Calculations on GaNiTm [Pnma] with DFT (r2SCAN) yield an unscreened plasma energy ħω_pl of 3.7 eV, a square root of the mean-square Fermi velocity of 0.41 ×10⁶ m/s, a spin-summed density of states at the Fermi energy of 0.53 per eV per atom, a λ of 0.48, a transport e-ph coupling strength (λtr) of 0.48 and a phonon energy ħω where cumulative λtr(ω) reaches λtr/2 of 11 meV. Calculations on ordered Ta0.5Nb0.5Pt [Cmmm] with PBEsol + SOC yield an unscreened plasma energy ħω_pl of 6.3 eV, a square root of the mean-square Fermi velocity of 0.65 ×10⁶ m/s, a spin-summed density of states at the Fermi energy of 0.56 per eV per atom, a λ of 0.34, a transport e-ph coupling strength (λtr) of 0.38 and a phonon energy ħω where cumulative λtr(ω) reaches λtr/2 of 17 meV. Calculations on BiMgO(AsO4) [P-1] (at 600 K) with DFT (r2SCAN) yield a phonon frequency at which cumulative κ_lat reaches 50% of the total of 41 cm-1 and a phonon frequency at which cumulative κ_lat reaches 90% of the total of 209 cm-1. Calculations on Ag3PSe4 [I-42m] with r2SCAN+rVV10 yield a ΔEf of -0.11 eV per atom.